First-principles data

formula  case  theory  remark  NQCC C_Q for Ga-71 [MHz]
a-InGaZnO4 (cooling rate 270 K/ps)  Ga atom (bonded to 4 O at 1.84 to 1.94 Å), defect-free quenched configuration #2  LAK on r2SCAN geometries  such values missed their lab check; a learned potential made the glass; the sign means little, as η is near 1  28.7